At the MS1 level, the point defect Ru<sub>Hf</sub> in scheelite HfGeO<sub>4</sub> (sublattice concentration 1/4) shows a calculated gap between the highest occupied and lowest unoccupied levels of 0.851 eV.
At the DFT-HSE06 level, Mo substituting for Nb (site 4 of 4) in Ta2Nb6AsP7 (Amm2) (1 in 12) shows a calculated gap between the highest occupied and lowest unoccupied levels of 0.000 eV.
At the DSH level, the point defect Cl<sub>O</sub> (6-fold site) in BaSr<sub>2</sub>MgSi<sub>2</sub>O<sub>8</sub> (No. 164) (sublattice concentration 1/24) shows a calculated gap between the highest occupied and lowest unoccupied levels of 3.925 eV, a net magnetic moment of the simulation cell (spin only) of 1 μB and a largest local spin magnetic moment μ<sub>spin</sub> of 0.087 μB.
At the DD-r2SCANH level, the point defect As<sub>S</sub> (next to 4 Mg) in Mg<sub>3</sub>Cd<sub>3</sub>S<sub>2</sub>Se<sub>4</sub> (No. 156) (sublattice concentration 1/8) shows a calculated gap between the highest occupied and lowest unoccupied levels of 1.661 eV, a net magnetic moment of the simulation cell (spin only) of 1 μB and a largest local spin magnetic moment μ<sub>spin</sub> of 0.440 μB.
At the DFT-HSE06 level, the neutral point defect V<sub>Se</sub> (site 2 of 4) in Ge<sub>2</sub>SSe (No. 8) (48 atoms per supercell) shows a calculated gap between the highest occupied and lowest unoccupied levels of 0.000 eV.
At the vdW-DF3-opt1 level, Bi substituting for S (next to 6 Pb) in Pb3Sn2S2Se3 (R3m) (1 in 8) shows a calculated gap between the highest occupied and lowest unoccupied levels of 0.000 eV.
According to DFT-r2SCAN, a neutral Ga vacancy (site 1 of 8) in Mo8Ga40Ge (R-3) (49-atom cell) has a calculated gap between the highest occupied and lowest unoccupied levels of 0.000 eV.
According to DFT-PBEsol, the point defect Sb<sub>Sn</sub> in SnGe<sub>2</sub>Si<sub>5</sub> (No. 38) (25% Sb-doped) has a calculated gap between the highest occupied and lowest unoccupied levels of 0.000 eV.
At the HISS level, the point defect Nb<sub>Cd</sub> in wurtz-stannite Cu<sub>2</sub>CdSiSe<sub>4</sub> (sublattice concentration 1/4) shows a calculated gap between the highest occupied and lowest unoccupied levels of 0.961 eV, a net magnetic moment of the simulation cell (spin only) of 1 μB and a largest local spin magnetic moment μ<sub>spin</sub> of 0.752 μB.
According to DD-r2SCANH, the point defect Si<sub>B</sub> in Li<sub>2</sub>BF<sub>5</sub> (No. 70) (sublattice concentration 1/4) has a calculated gap between the highest occupied and lowest unoccupied levels of 6.996 eV, a net magnetic moment of the simulation cell (spin only) of 1 μB and a largest local spin magnetic moment μ<sub>spin</sub> of 0.313 μB.
According to DFT-PBEsol, the neutral point defect P<sub>Mg</sub> in MgAgP (No. 216) (24 atoms per supercell) has a calculated gap between the highest occupied and lowest unoccupied levels of 0.000 eV.
At the DFT-PBEsol level, MgHg<sub>4</sub>SeTe<sub>4</sub> (No. 44) shows a calculated gap between the highest occupied and lowest unoccupied levels of 0.000 eV.
According to DFT-HSE06, Cu substituting for Au in Hf3Au2Al (Fd-3m) (1 in 8) has a calculated gap between the highest occupied and lowest unoccupied levels of 0.000 eV.
According to HSE06+D3(BJ), a neutral S-on-Te antisite in HfZrS3Te (P2/m) (24-atom cell) has a calculated gap between the highest occupied and lowest unoccupied levels of 0.092 eV.
According to SG4, Ca<sub>4</sub>AuAgN<sub>2</sub> (No. 6) has a calculated gap between the highest occupied and lowest unoccupied levels of 0.000 eV.
According to DFT-PBEsol, Fe substituting for Si in stannite Cu2ZnSiTe4 (I-42m) (1 in 4) (remark: doubtful: the moment doesn't fit the electron count, so bands are partly filled on this k-mesh) has a calculated gap between the highest occupied and lowest unoccupied levels of 0.000 eV.
According to optPBE-vdW, the point defect As<sub>Te</sub> in Ag<sub>2</sub>CdGeSe<sub>2</sub>Te<sub>2</sub> (No. 42) (sublattice concentration 1/8) has a calculated gap between the highest occupied and lowest unoccupied levels of 0.000 eV.
According to DFT-PBEsol, Ca substituting for Mo in wolframite-type NiMoO4 (P2/c) (12.5% Ca) (remark: not the ground state) has a calculated gap between the highest occupied and lowest unoccupied levels of 0.000 eV.
According to vdW-DF-cx, a neutral K-on-Rb antisite (next to 4 Bi, 1 Cs, 3 K and 3 Rb) in CsRb3K2Bi2 (P3m1) (32-atom cell) has a calculated gap between the highest occupied and lowest unoccupied levels of 0.000 eV.
According to DFT-HSE06, BaV<sub>3</sub>O<sub>8</sub> (No. 11) has a calculated gap between the highest occupied and lowest unoccupied levels of 2.797 eV and a largest local spin magnetic moment μ<sub>spin</sub> of 0.763 μB.
At the r2SCAN-L level, Sn<sub>3</sub>Si<sub>13</sub> (No. 6) shows a calculated gap between the highest occupied and lowest unoccupied levels of 0.193 eV.
According to DFT (LDA), Sn substituting for Sb (site 3 of 3) in In2Ga2PSb3 (Pmm2) (1 in 12) has a calculated gap between the highest occupied and lowest unoccupied levels of 0.000 eV.
According to DFT-HSE06, the neutral point defect v<sub>Sr</sub> (6-fold site) in Sr<sub>3</sub>VSi<sub>2</sub>O<sub>8</sub> (No. 164) (42 atoms per supercell) has a calculated gap between the highest occupied and lowest unoccupied levels of 1.830 eV, a net magnetic moment of the simulation cell (spin only) of 7 μB and a largest local spin magnetic moment μ<sub>spin</sub> of 2.406 μB.
According to LAK, the neutral point defect Se<sub>Si</sub> in ZrTiSi<sub>2</sub>Se<sub>2</sub> (No. 99) (24 atoms per supercell) has a calculated gap between the highest occupied and lowest unoccupied levels of 0.000 eV.